Calculated properties

Crystal; System; Method; Remark; Result
clean diamond(001)-(2×1) surface; neutral Si atom on C's site, periodic surface cell, 1.01 nm²; r2SCAN+rVV10; "this method missed its lab check; includes a rearrangement of the surface; its electronic state is in doubt"; "segregation energy from the ninth atomic layer to the top atomic layer (negative if favourable) -3.37 eV; segregation energy from the ninth atomic layer to the third atomic layer (under a dimer row) (negative if favourable) -1.59 eV"
H-covered Ge(001)-2×1; neutral Se atom on Ge's site, 1.28 nm² cell; rev-vdW-DF2//r2SCAN+rVV10; "r2SCAN+rVV10 missed its lab check; includes a rearrangement of the surface"; "segregation energy from the ninth atomic layer to the top atomic layer (negative if favourable) -0.77 eV; segregation energy from the ninth atomic layer to the third atomic layer (under a dimer row) (negative if favourable) -0.57 eV"
clean silicon (001) 2×1 surface under an equibiaxial in-plane strain of +3.0%; neutral S atom on Si's site, periodic surface cell, 2.51 nm²; r2SCAN+rVV10; "this method missed its lab check; a bare dimer is flat rather than buckled in some state; on this stretched face a flat dimer may be lower; the dopant has lost some of that site's bonds; the reference's carrier lies at the surface, so it depends on that one's depth"; "segregation energy from the ninth atomic layer to the top atomic layer (negative if favourable) -2.82 eV; segregation energy from the ninth atomic layer to the third atomic layer (under a dimer row) (negative if favourable) -1.17 eV"
clean Si(001)-2×1, strained by −1.5% in its plane; neutral Pb atom on Si's site, 2.29 nm² cell; r2SCAN+rVV10; this method missed its lab check; "segregation energy from the ninth atomic layer to the top atomic layer (negative if favourable) -1.86 eV; segregation energy from the ninth atomic layer to the second atomic layer (negative if favourable) -0.55 eV; segregation energy from the ninth atomic layer to the third atomic layer (between the dimer rows) (negative if favourable) -0.41 eV; segregation energy from the ninth atomic layer to the third atomic layer (under a dimer row) (negative if favourable) -0.29 eV; segregation energy from the ninth atomic layer to the fourth atomic layer (between the dimer rows) (negative if favourable) -0.33 eV; segregation energy from the ninth atomic layer to the fourth atomic layer (under a dimer row) (negative if favourable) 0.06 eV"